pristine Ru(0001), reaction HfCp2Me2 → C12H15Hf* + H* (by C-H scission; HfCp2Me2 = bis(cyclopentadienyl)dimethylhafnium), 1.01 nm² cell
functional: optB88-vdW//r²SCAN+rVV10
remark: not checked against measurements
energy change of reaction from isolated reactants to adsorbed products: -1.79 eV

m-hafnium(IV) oxide, Fe-on-Hf substitution, net spin 5 μB at charge +1 and 4 μB at charge 0
functional: HISS
remark: the spin is unsure; a lower electronic state was found; such values missed their lab check
FWHM at 0 K of the luminescence from electron capture by a centre of charge +1: 0.55 eV

bulk ZnF2 [P42/mnm], etch reaction ZnF2(s) + 2 NH3(g) → ZnF2(NH3)2(g)
functional: ωB97M-V//r²SCAN+rVV10
remark: only r2SCAN+rVV10 has a lab check's verdict
overall reaction energy per removed atom: 0.99 eV

polar orthorhombic (Pca21) ZrO2 with Ba on 3.12% of the cation sites and compensating vacancies on 1.56% of the O sites, clamped to the polar phase's (111) plane at +2% biaxial strain, in its own lowest orientation, one quasi-random Zr31BaO63 cell
functional: HSE06 on r²SCAN+rVV10 geometries
remark: not checked against measurements
calculated E$_{g}$ (counting any defect levels): 5.29 eV

InAs (F-43m) with Si replacing 3.7% of the As atoms (6.6×10²⁰ cm⁻³), periodic array of neutral dopants, at the undoped r2SCAN+rVV10 lattice, no spin-orbit coupling
functional: TASK on r²SCAN geometries
remark: the same calculation in HSE06 missed its lab check
optical band gap widening of the undoped host with the same number of holes in the rigid-band model: 0.403 eV
optical effective mass of the undoped host at the same hole concentration in the rigid-band approximation: 0.464 m0
unscreened intraband plasma energy ħω_p of the dopant-free host with the Fermi level rigidly shifted to the same hole density: 1.40 eV

wurtzite gallium mononitride [P6$_{3}$mc], vacancy–O defect pair (v$_{Ga}$–O$_{N}$), charge +1, spin 3/2, about Cs symmetry, nucleus: O with 3 Ga at 1.91 to 1.92 Å, part of the defect, 3.57 Å from the atom with the most spin
functional: HSE06
remark: a state with opposed spins is lower; the ground state is unsure
isotropic ¹⁷O HFCC: -0.91 MHz
¹⁷O dipolar hyperfine coupling T (A∥ = a$_{iso}$ + 2T): -0.69 MHz
¹⁷O quadrupole coupling constant: 5.13 MHz
η$_{Q}$: 0.02
integrated spin magnetization in the atom's Voronoi volume: 0.014 electrons
p-orbital spin population in the atom's PAW sphere: 0.011 electrons

clean Si(001)-2×1, with its top two layers of Ge, reaction SiH4(g) → SiH3* + H* (dissociative adsorption) at the two atoms of one dimer (bare Ge and bare Ge), 2.36 nm² cell
functional: transition-state theory on HSE06-D3(BJ)//r²SCAN+rVV10
remark: r2SCAN+rVV10 missed its lab check on barriers
log10 of the surface reaction rate constant in s⁻¹, starting from the adsorbed state, at 800 °C: 8.8
log10 of the surface reaction rate constant in s⁻¹, starting from the adsorbed state, at 1000 °C: 9.3

amorphous Al$_{2}$O$_{3}$ with 7.2 OH/nm², reaction [C2H3O2]* + MoF6 → F* + [C2H3O2]MoF5* at a full inhibitor layer of acetic acid (bound by AcOH + OH* → C2H3O2* + H2O; 5.4 per nm²), 1.11 nm² cell, gas at 10 Pa
functional: transition-state theory on rev-vdW-DF2//r²SCAN+rVV10
remark: not checked against measurements; from a constrained structure, not a true saddle; one patch of a glass that a learned potential made; the constraint may raise the top; the reference layer relaxed to a lower form; the slab has a lower form; with estimated vibrations
log10 of the rate constant from the adsorbed state in s⁻¹ at 400 °C: -4.4

amorphous SiO$_{2}$ with 4.1 OH/nm², reaction [C2F3O2]* + Ru(tmm)(CO)3 → [C2F3O2]Ru(tmm)(CO)2* + CO (Ru(tmm)(CO)3 = tricarbonyl(trimethylenemethane)ruthenium) at a full inhibitor layer of CF3COOH (bound by CF3COOH + OH* → C2O2F3* + H2O; 3.4 per nm²), less one molecule per cell,, 1.45 nm² cell, gas at 10 Pa
functional: transition-state theory on HSE06-D3(BJ)//r²SCAN+rVV10
remark: not checked against measurements; an unconfirmed saddle; one patch of a glass that a learned potential made; the slab has a lower form; with estimated vibrations
lg(r$_{net}$ / s⁻¹) per site, competing pathways excluded, T = 150 °C: -16.7
lg(r$_{net}$ / s⁻¹) per site, competing pathways excluded, T = 250 °C: -13.8
lg(r$_{net}$ / s⁻¹) per site, competing pathways excluded, T = 350 °C: -11.8

hydroxylated hexagonal La$_{2}$O$_{3}$(0001) with a surface OH concentration of 10.0 × 10¹⁴ cm⁻², reaction O-H* + AlCl3 → O-AlCl2* + HCl (first ligand exchange), 1.20 nm² cell
functional: rev-vdW-DF2//r²SCAN+rVV10
remark: not checked against measurements
energy of adsorption before reaction, with negative values for bound states: -3.17 eV
E(separated products) − E(separated reactants): -2.23 eV
E$_{rxn}$ with the gaseous product still adsorbed, relative to the separated reactants: -2.66 eV
E$_{des}$ of the gaseous product: 0.42 eV

wurtzite aluminium nitride, vacancy–Ge defect pair (v$_{N}$–Ge$_{Al}$), charge +2
functional: r2SCAN
remark: such values missed their lab check
initial-state N 1s BE shift vs. pristine bulk (one atom at 2.4 Å from the defect center, lower-valued of 2 distinct environments there): 1.54 eV
initial-state N 1s core-level binding energy shift relative to the pristine crystal, averaged over 2 atoms at 2.4 Å from the defect center (higher value of 2 inequivalent site types at that distance): 1.63 eV
defect-induced change in the 1s binding energy of one nitrogen atom 3.0 Å from the center of the defect (initial-state model, relative to the perfect crystal): 1.11 eV
N 1s core-electron binding energy shift ΔCEBE referenced to defect-free bulk (initial-state model, mean of 3 atoms at a distance of 3.2 Å from the defect centre): 1.11 eV
N 1s core-electron binding energy shift ΔCEBE referenced to defect-free bulk (initial-state model, mean of 2 atoms at a distance of 3.6 Å from the defect centre): 1.14 eV
N 1s core-electron binding energy shift ΔCEBE referenced to defect-free bulk (initial-state model, mean of 2 atoms at a distance of 3.8 Å from the defect centre): 1.12 eV

gas-phase dissociative electron attachment e⁻ + Te(iPr)2 → Te(iPr)⁻ + iPr
functional: ωB97M-V//ωB97X-D3(BJ)
remark: not checked against measurements
0 K thermochemical threshold energy: 0.30 eV

the reaction SiCl4* → SiCl3* + Cl* on Ni/Si-terminated NiSi(010) (axes b < a < c)
functional: RPBE//rev-vdW-DF2
transition-state energy referenced to the vapor-phase reactant: 1.10 eV

Mo–Ir pair (neutral atoms, isolated), lowest electronic state found
functional: scalar-relativistic r²SCAN
energy gap between the two lowest electronic configurations found at 0.35 Å: 0.69 eV
energy gap between the two lowest electronic configurations found at 0.4 Å: 0.03 eV
energy gap between the two lowest electronic configurations found at 0.45 Å: 0.05 eV
energy gap between the two lowest electronic configurations found at 0.5 Å: 0.89 eV
energy gap between the two lowest electronic configurations found at 0.6 Å: 0.27 eV
energy gap between the two lowest electronic configurations found at 0.7 Å: 0.16 eV

S–I pair (neutral atoms, isolated), lowest electronic state found, relative to the separate atoms
functional: scalar-relativistic CCSD(T)
remark: not checked against measurements
two-body interaction energy at 1.6 Å separation: 11.30 eV
two-body interaction energy at 1.8 Å separation: 2.584 eV
two-body interaction energy at 2 Å separation: -0.931 eV
two-body interaction energy at 2.2 Å separation: -2.067 eV

gas-phase reaction Al(C2H5)2(CH3O) → Al(C2H5)(CH3O) + C2H5
functional: RPBE//PBE0-D3(BJ)
remark: not checked against measurements
298 K enthalpy of reaction: 267.7 kJ mol⁻¹

aqueous conversion of [VO(C2HO4)(OH)(H2O)2]⁺ (distorted octahedral, singlet, ligand bound by 2 carboxyl O, protonated at carboxyl O) to [VO2(C2H2O4)(H2O)3]⁺ (octahedral, singlet, ligand bound by 1 carboxyl O, protonated at carboxyl O ×2), balanced by liquid water; ligand, in any protonation state: oxalate
functional: ωB97M-V/SMD//B3LYP-D4 with no outer waters
remark: not checked against measurements
standard Gibbs free energy change at 25 °C: 5.5 kJ mol⁻¹

amorphous Si$_{3}$N$_{4}$ substrate covered with NH$_{2}$ at 4.3 per nm² and NH at 4.3 per nm², etch step (*N)SiF3 + HF(g) + NH3(g) → *NH + NH3(g) + SiF4(g) (HF breaking the last Si-N back bond, with NH3 as the proton's relay; once the site has reacted with 2 HF; the site also has a dative bond to *NH2), at the Si that starts bonded to F at 1.61, F at 1.61, F at 1.63, N at 1.73 and N at 2.15 Å, whose 1.73 Å bond breaks, 1.16 nm² cell
functional: r²SCAN+rVV10
remark: this method missed its lab check on barriers; a higher saddle may lie on the way; its edge-sharing tetrahedra may be unusually reactive; one patch of a glass that a learned potential made; one site of one small amorphous model; the surface is metastable, as it has a lower form
barrier height ΔE‡ above the adsorbed pre-reaction complex: 1.00 eV
transition-state energy relative to the separated reactants: -0.39 eV

Al segregated to the coincidence interface between Mo(110) and TiN(001), one solute atom per 0.84 nm², matched at 12:10 surface cells, rotated by 26.2°, TiN strained by -1.9% and -4.1%
functional: PBEsol
remark: the same calculation in r2SCAN missed its lab check; an idealized interface, with no sites tried inside the TiN; the fracture surfaces are metastable
Rice-Wang embrittlement energy per solute atom, signed negative for embrittlers and positive for cohesion enhancers, solute ending up on the Mo fracture surface: -1.05 eV

Ga dissolved interstitially in low-k organosilicate glass (SiCOH) with two CH3 groups for every three Si, charge 0, mean over cells' lowest sites
functional: r2SCAN
remark: the glass is a bond-switching model
Bader charge of Ga: 0.11 e
M$_{tot}$: 1 μ_B

substitutional B on the Ta site in amorphous Ru$_{50}$Ta$_{50}$, mean over sites
functional: r2SCAN
remark: a learned potential made the glass
Bader charge of B: -0.57 e
QTAIM atomic volume of B: 10.2 Å3
m_B: 0.0 μ_B
separation of the boron atom from its closest neighbor: 2.13 angstrom

gas-phase reaction MoOF4 + SiF(OH)(OSiH3)2 → MoO(OSiF(OSiH3)2)F3 + HF, second reactant: a molecular model of a silanol beside a fluoride; surface modeled: silica
functional: ωB97X-D3(BJ)
distance between the Mo and F atoms of the reacting bond in the first reactant: 1.84 angstrom
MBO(Mo–F) for the reacting bond in the first reactant: 0.90
q$_{Hirshfeld}$(Mo) in the first reactant: 1.13 e
length of the reacting H–O bond in the second reactant: 0.96 angstrom
Mayer bond index for the H-O bond that reacts in the second reactant: 0.93

H interstitial in amorphous In-Ga-Zn-O (In:Ga:Zn = 3:2:1), 174-atom sample no. 7, Fermi level at the conduction band minimum, against ½H2
functional: HSE06
remark: a learned potential made the glass; not checked against measurements
E$_{f}$ at the most stable site (q = +1): -1.24 eV
formation energy of the charge -1 defect at its most stable site, with only hydrides counted in the -1 state: 1.00 eV
formation energy at the energetically preferred site for a hydroxyl beside a pair of trapped electrons, net charge -1: 0.05 eV

PdHf$_{2}$ [Fd$\bar{3}$m], r2SCAN structure
functional: PBEsol + Boltzmann transport with a constant mean free path
remark: the same calculation in r2SCAN missed its lab check; it has a gap, or nearly one, in some functional, so may be no metal
effective carrier density derived from the magnitude of the averaged Hall coefficient at 295 K: 1.15 ×10²² cm⁻³
Hall mobility per nanometre of carrier mean free path (T = 295 K): 3.17 cm²/(V s)